HSE06 predicts that V_C near the interface of SiO₂ on the polar faces of 4H-SiC (5.8 Å inside 4H-SiC from interface 2, where its C face (0001̄) meets SiO₂, site bonded to 4 Si) (remark: one site in one model; this method missed its lab check) has a fixed-geometry +2 → +1 level above the valence-band edge of 4H-SiC of 1.99 eV, an E_relax after vertical transition (+2 → +1) of 0.41 eV, a fixed-geometry +1 → +2 level above the valence-band edge of 4H-SiC of 0.98 eV, an E_relax after vertical transition (+1 → +2) of 0.60 eV and an offset ΔQ of the potential energy minima in the configuration coordinate diagram, +2/+1 of 2.0 amu^½ Å.